DFT results

Task: estimate the PBEsol result for LiCd2InTe4 in I-42m.
Answer: calculated maximum gap around the Fermi energy 1.093 eV and calculated energy gap between occupied and unoccupied states 1.093 eV

Task: estimate the r2SCAN result for the (110) surface of Zr4NbPd3 in P4/mmm (4.8 Å film).
Answer: density of states N(E) averaged over approximately E<sub>F</sub> ± 0.2 eV 1.206 states/eV per atom

Task: estimate the r2SCAN result for Nb<sub>4</sub>Sc<sub>3</sub>LuSi<sub>4</sub> in I4mm.
Answer: density ρ 5.819 g cm⁻³, mean NN distance 2.765 Å, cell parameter a 5.535 Å, unit cell dimension c 14.79 Å, mean bond length at the Sc site for 5-fold coordination 2.861 Å and mean bond length at the Lu site for 5-fold coordination 2.866 Å

Task: estimate the PBEsol result for the ordered Ca<sub>2</sub>NCl<sub>0.5</sub>I<sub>0.5</sub> (11-20) surface in R-3m (7.4 Å thick film).
Answer: valence band maximum below the vacuum level 3.2 eV

Task: estimate the PBEsol result for the 3R-GaCuO<sub>2</sub> (10-10) surface (5.1 Å thick film).
Answer: surface formation energy 1.3 J/m2

Q: What does PBEsol+DMFT give for CsRbMgMnF6 in Pmmm?
A: The largest long-lived d-shell local moment in the paramagnetic state is 4.920 μ_B and the largest instantaneous d-electron local moment is 4.928 μ_B.

Q: What does r2SCAN give for a 2D slab of ordered Hf<sub>0.5</sub>Ti<sub>0.5</sub>SSe in C2/m (2L)?
A: The E<sub>vac</sub> − E<sub>CBM</sub> is 5.5 eV.

Q: What does HISS give for a 2D slab of ordered W<sub>0.5</sub>Mo<sub>0.5</sub>STe in P2/m (3L) (remark: doubtful)?
A: The valence band maximum below the vacuum level is 4.2 eV.